Simulation summary

Task: estimate the PBEsol on HSE06 geometries result for Al on Si's site next to interstitial Fe in diamond cubic Si (Fd-3m) (charge +1, spin 2, about Cs symmetry, nucleus: Fe with 1 Al at 2.45 Å and 9 Si at 2.47 to 2.90 Å, part of the defect and with the most spin) (remark: transition-metal guests' couplings missed their lab check; the orbital term is left out, and may be large).
Answer: isotropic ⁵⁷Fe hyperfine coupling constant A_iso -9.02 MHz and b(⁵⁷Fe) in A∥ = a + 2b -0.59 MHz

Task: estimate the r²SCAN on HSE06 geometries result for iron replacing gallium (FeGa) in monoclinic Ga2O3 (charge 0, spin 5/2, on the Ga site with 6 O at a mean 2.00 Å, about Cs symmetry, nucleus: Fe with 6 O at 1.96 to 2.12 Å, part of the defect and with the most spin) (remark: transition-metal guests' couplings missed their lab check; the orbital term is left out, and may be large).
Answer: isotropic ⁵⁷Fe hyperfine coupling constant A_iso -16.6 MHz and b(⁵⁷Fe) in A∥ = a + 2b 0.12 MHz

Q: What does hybrid DFT (HSE06) give for interstitial Fe in monoclinic HfO2 (P21/c) (charge +2, spin 2, about Ci symmetry, nucleus: Fe with 4 O at 1.94 to 1.98 Å and 2 Hf at 2.54 Å, part of the defect and with the most spin) (remark: transition-metal guests' couplings missed their lab check; the orbital term is left out, and may be large)?
A: The isotropic ⁵⁷Fe hyperfine coupling constant A_iso is -12.5 MHz and the b(⁵⁷Fe) in A∥ = a + 2b is -5.27 MHz.

Task: estimate the DD-PBE0 on HSE06 geometries result for the iron–vacancy complex (FeGa–VN) in wurtzite GaN (charge +2, spin 2, about Cs symmetry, nucleus: Fe with 3 N at 1.93 Å, part of the defect and with the most spin) (remark: transition-metal guests' couplings missed their lab check; the orbital term is left out, and may be large).
Answer: isotropic ⁵⁷Fe hyperfine coupling constant A_iso -14.9 MHz and b(⁵⁷Fe) in A∥ = a + 2b -3.38 MHz

Task: estimate the DD-PBE0 on HSE06 geometries result for iron in an interstitial position (Fe_i) in α-Al2O3 (R-3c, rhombohedral) (charge +3, spin 1/2, about Ci symmetry, nucleus: Fe with 6 O at 1.88 to 1.89 Å and 2 Al at 2.27 Å, part of the defect and with the most spin) (remark: transition-metal guests' couplings missed their lab check; the orbital term is left out, and may be large).
Answer: isotropic ⁵⁷Fe hyperfine coupling constant A_iso -14.6 MHz and b(⁵⁷Fe) in A∥ = a + 2b 15.7 MHz

Q: What does DD-PBE0 on HSE06 geometries give for iron in an interstitial position (Fe_i) in beta-Si3N4 (P63/m, hexagonal) (charge +2, spin 2, about Ci symmetry, nucleus: Fe with 6 N at 2.38 Å, part of the defect and with the most spin) (remark: transition-metal guests' couplings missed their lab check; the orbital term is left out, and may be large)?
A: The isotropic ⁵⁷Fe hyperfine coupling constant A_iso is -16.2 MHz and the b(⁵⁷Fe) in A∥ = a + 2b is 5.78 MHz.

Q: What does DD-PBE0 on HSE06 geometries give for iron replacing zirconium (FeZr) in monoclinic ZrO2 (P21/c, monoclinic) (charge 0, spin 2, about C1 symmetry, nucleus: Fe with 6 O at 1.82 to 2.31 Å, part of the defect and with the most spin) (remark: transition-metal guests' couplings missed their lab check; the ground state is unsure; the orbital term is left out, and may be large)?
A: The isotropic ⁵⁷Fe hyperfine coupling constant A_iso is -15.2 MHz and the b(⁵⁷Fe) in A∥ = a + 2b is 3.08 MHz.

Q: What does r²SCAN on HSE06 geometries give for iron in an interstitial position (Fe_i) in zinc blende Si0.5Ge0.5 (an ordered alloy, charge 0, spin 1, about Td symmetry, nucleus: Fe with 4 Si at 2.41 to 2.42 Å and 6 Ge at 2.80 to 2.81 Å, part of the defect and with the most spin) (remark: transition-metal guests' couplings missed their lab check; the orbital term is left out, and may be large)?
A: The isotropic ⁵⁷Fe hyperfine coupling constant A_iso is -13.6 MHz and the b(⁵⁷Fe) in A∥ = a + 2b is 0.00 MHz.